Calculated properties

Task: estimate the PET-OMat-S (machine-learned potential) result for Ti2ZrCN2 [P3m1] (+1% uniaxial strain along [1-100]).
Answer: E$_{strain}$ 1.268 meV/atom and stress along the uniaxial loading direction (positive for tension) 3.729 GPa

Q: What does Stillinger-Weber (force field) give for CdZnSSe [Pmc21] (+2.4% uniaxial strain along [010])?
A: The E$_{strain}$ is 3.961 meV/atom and the stress along the uniaxial loading direction (positive for tension) is 2.236 GPa.

Q: What does DFT-PBE give for ordered Si$_{0.5}$Ge$_{0.5}$ [P3m1] (-1.5% strain applied along the [1$\bar{1}$00] axis)?
A: The E$_{strain}$ is 2.244 meV/atom and the stress along the uniaxial loading direction (positive for tension) is -2.162 GPa.

Task: estimate the DFT-PBEsol result for TaNbAsP [Cm] (+0.75% strain applied along the [010] axis).
Answer: E$_{strain}$ 0.575 meV/atom and stress along the uniaxial loading direction (positive for tension) 1.607 GPa